First-principles data

compound & symmetry & case & observed & functional & result \\
\hline
Si₂CO₆ & C2 & neutral Vac_C defect, 36-atom supercell, referenced to the pure elements & - & PET-OMat-S (machine-learned potential) & formation energy 9.58 eV \\
MnHgSSe & P3m1 & - & - & DFT-PBE & largest spin moment on one atom 4.713 μB \\
AlN(110) surface & F-43m & 6.2 Å slab & AlN (wurtzite, P63mc): electron affinity = 1.9 eV (298 K) & LAK & electron affinity 2.93 eV \\
Pb3HfZrTiO9 & P3m1 & - & - & DFT-PBEsol & mean electronic relative permittivity 6.605; long-wavelength refractive index (mean over directions) 2.570; birefringence (extraordinary less ordinary index) -0.078 \\
Sc4COCl4 & P2/m & sheet, 2 layers & - & PBE+D3(BJ) & cleavage energy 0.31 J/m² \\
CaP₃ & C2/m & - & - & DFT (r2SCAN) & density of states within about 0.4 eV of the Fermi level 0.033 states/eV per atom \\
In₂AlPAs₂(010) surface & Cm & 8.2 Å slab & - & DFT (LDA) & electron affinity 4.23 eV \\
Ga₅P₄As(11-20) surface & R3m & 7.9 Å slab & - & DFT-PBE & surface energy 0.68 J/m² \\